Simulation summary

We ran DFT (PBEsol) on SrAl2O4 (P6322) and found that its electron effective mass is 0.43 m_e.
We ran BEEF-vdW on In3CuSb2Te2 (P-4m2, no. 115) (-1% uniaxial strain parallel to [100]) and found that its strain energy Es is 0.486 meV atom⁻¹ and its uniaxial stress (tension positive) is -0.459 GPa.
We ran DFT (r2SCAN) on Mg4SSe2Te (R3m, no. 160) and found that its formation enthalpy is -1.38 eV/atom.
We ran MACE-MPA-0 (machine-learned potential) on Al4Ti (R-3m, no. 166) and found that its volume per atom is 16.5 Å³ per atom.
We ran LAK on AlCuRh2 (I4/mmm, no. 139) (keeping the Pt2CuAl lattice) and found that its D(E) averaged from about 0.2 eV below to about 0.2 eV above EF is 0.937 states/eV per atom and its mean magnitude of the group velocity on the Fermi surface is 3.739 10⁵ m/s.
We ran DFT (PBEsol) on AuIr2Cr3Zr6 (Cmmm, no. 65) and found that its D(E) averaged from about 0.4 eV below to about 0.4 eV above EF is 0.815 states/eV per atom, its near-EF spin polarization is -25.88 %, its VRH shear modulus G is 57.57 GPa, its VRH Young's modulus is 154.8 GPa, its max. atomic spin moment ms is 0.856 Bohr magnetons and its isotropic Poisson ratio (VRH) is 0.344.
When AgInRuH6 (P312) is calculated with DD-PBE0, the calculated bandgap energy is 1.44 eV.
When PNO (I212121) is calculated with DFT (r2SCAN), the volume per atom is 12.4 Å³ per atom.